Simulation summary

HSE06 hybrid DFT gives melilite-type ZnCa₂Ge₂O₇ a formation energy of -2.2 eV/atom.

r2SCAN+rVV10 predicts that MgInGaTe4 in I-4 has a magnetic moment of 0.0 μB/atom.

r2SCAN meta-GGA predicts that Mg₃Ba₂Si₄ in C2/m, no. 12 has a bulk modulus of 53 GPa.

AMSET without the carriers' screening of phonons (r2SCAN's bands fitted to HSE06's, with spin-orbit coupling) predicts that Bi₂SeS₂ in Pnma, no. 62 (temperature: 600, bands: hse06, carriers: electrons, doping: 19) has a Seebeck coefficient with 10¹⁹ electrons per cm³ at 600 K by AMSET of -309 μV/K, a peak power factor with electrons at 600 K by AMSET of 3.9 μW/(cm K²), a peak power factor with electrons at 600 K by AMSET along the best axis of 4.7 μW/(cm K²), a ratio of the best axis's peak power factor with electrons at 600 K by AMSET to the worst axis's at that doping of 1.7 and a peak figure of merit with electrons at 600 K for an assumed lattice of 0.21.

perturbation theory (r2SCAN) predicts that B1 LiCl has an electronic permittivity, as AMSET was given it of 2.8.

r2SCAN meta-GGA predicts that LiMn3O6 in C2/m has a volume of 11 Å³/atom.

r2SCAN meta-GGA gives Sr3GaGe3 in C2/m a magnetic moment of 0.0 μB/atom.

r2SCAN meta-GGA predicts that IrNiTb₂ in P2₁/m, no. 11 has a shear modulus of 34 GPa and a Young's modulus of 90 GPa.

r2SCAN, from the Fermi surface gives Hf₃MgN₄ in I4/mmm, no. 139 a mean plasma frequency of 6.10 eV.

r2SCAN+rVV10 gives W₂ScKO₈ in P-3m1, no. 164 a shear modulus of 21 GPa and a Young's modulus of 53 GPa.

r2SCAN meta-GGA predicts that the (001) RhLa₂ surface in Pnma, no. 62 has a work function of 2.3 eV.

r2SCAN meta-GGA gives Al₃CoO₆ in R3, no. 146 a static dielectric constant of 10.